Computed values

CaLaNS (Pnma, no. 62) by r2SCAN+rVV10 -> formation enthalpy -1.97 eV atom⁻¹